r²SCAN+rVV10//PBE0-D3(BJ) run on gas-phase reaction CH3NHCHCH2 → CH3NH2 + C2H2 (remark: not checked against measurements) finished: heat of reaction, ΔH, at 298 K = 182.3 kJ mol⁻¹